When C5H12GaN [P21/c] is calculated with r2SCAN+rVV10, the VB1–VB2 splitting is 0.29 eV.
When C13H10I2N2O [C2/c] is calculated with r2SCAN+rVV10, the VB1–VB2 splitting is 0.00 eV.
When trigonal Ag₆Br₅Cl [P3m1, trigonal] is calculated with r2SCAN+rVV10, the VB1–VB2 splitting is 0.00 eV.
We ran r2SCAN meta-GGA on tetragonal CeHgV₂O₈ [I-4m2, tetragonal] and found that its VB1–VB2 splitting is 0.03 eV.